Simulation summary

RaPtS2 in No. 63; r²SCAN+U; magnetic moment per atom 0.0 μ_B/atom
La2Al2Ge in Cmcm; r²SCAN (remark: the magnetic order is undecided); magnetic moment per atom 0.1 μ_B/atom
La4O4S3 in No. 38; HSE; magnetic moment per atom 0.0 μ_B/atom
SrRh6As4 in No. 187; r²SCAN; magnetic moment per atom 0.0 μ_B/atom
ordered BeTe0.75Se0.25 in No. 215; r²SCAN+rVV10; magnetic moment per atom 0.0 μ_B/atom
CdZn2S3 in Cc; r²SCANh; magnetic moment per atom 0.0 μ_B/atom
xanthoconite Ag3AsS3; HSE; magnetic moment per atom 0.0 μ_B/atom
Sr3Fe2MoO9 in No. 165; r²SCAN+U; magnetic moment per atom 0.0 μ_B/atom
Ti2VTe4 in C2/m; r²SCAN+rVV10; magnetic moment per atom 0.1 μ_B/atom
Sc6WO12 in R-3; r²SCAN; magnetic moment per atom 0.0 μ_B/atom
ZrTi2 in No. 191; r²SCAN; magnetic moment per atom 0.0 μ_B/atom
TlAgCdTe3 in No. 8; r²SCAN+rVV10; magnetic moment per atom 0.0 μ_B/atom
Pb2Te3O8 in No. 63; HSE; magnetic moment per atom 0.0 μ_B/atom
Ru2Si in No. 62; r²SCAN; magnetic moment per atom 0.0 μ_B/atom
BiMoO4 in No. 63; r²SCAN; magnetic moment per atom 0.0 μ_B/atom
CaPt3Ge in No. 99; r²SCAN+rVV10; magnetic moment per atom 0.0 μ_B/atom
Ag2IrO4 in C2/m; r²SCAN (remark: the magnetic order is undecided); magnetic moment per atom 0.1 μ_B/atom
Sr2Al2SiO7 in Cmm2; r²SCAN; magnetic moment per atom 0.0 μ_B/atom
Ag2CdSiO4 in No. 82; HSE; magnetic moment per atom 0.0 μ_B/atom
CuMg2InS4 in No. 121; r²SCAN; magnetic moment per atom 0.0 μ_B/atom
Ca3Zn in No. 63; r²SCAN; magnetic moment per atom 0.0 μ_B/atom
Ca3BN3 in No. 123; HSE; magnetic moment per atom 0.0 μ_B/atom
Mn5GeB2 in I4/mcm; r²SCAN; magnetic moment per atom 1.3 μ_B/atom
ZrSnO4 in No. 65; PBE0; magnetic moment per atom 0.0 μ_B/atom
Li2Fe3F8 in P4332; r²SCAN+U; magnetic moment per atom 0.9 μ_B/atom
Li8SiO6 in No. 185; r²SCAN+rVV10; magnetic moment per atom 0.0 μ_B/atom
CsAuO2 in No. 63; r²SCAN; magnetic moment per atom 0.0 μ_B/atom
half-Heusler MgCuBi; GGA-PBEsol; magnetic moment per atom 0.0 μ_B/atom
β-V2O5 in No. 11; r²SCAN+rVV10; magnetic moment per atom 0.0 μ_B/atom
ordered Mg0.2Hg0.8Te in No. 82; r²SCAN; magnetic moment per atom 0.0 μ_B/atom
Mg2ZnTe3 in No. 9; r²SCAN; magnetic moment per atom 0.0 μ_B/atom
Sc6VO12 in R-3; r²SCAN; magnetic moment per atom 0.1 μ_B/atom